Within r2SCAN meta-GGA, a N–vacancy defect pair (N_O–v_O) in alpha-Al2O3 (C1-symmetric defect with net charge +1) is found to have a mean distance from N to 3 Al neighbours (for the defect's N) of 1.858 Å and a net spin moment of 0 μB. A Hf–N defect pair (Hf_Al–N_i) in AlN (Cs geometry, charge q = -2) was studied in HSE06 at r2SCAN's lattice, where its mean distance from N to 3 Al neighbours (for the defect's N, 72-site cell, one k-point) equals 1.975 Å.